formula & system & theory & remark & quadrupole coupling C_Q of ¹⁷O [MHz] & field-gradient asymmetry η \\
\hline
melt-quenched amorphous InGaZnO$_{4}$ (quench rate 3 K/ps) & O atom (bonded to 1 In and 2 Ga at 1.82 to 2.22 Å), pristine, quenched model 8 & r²SCAN & such values missed their lab check; a learned potential made the glass & 4.98 & 0.53 \\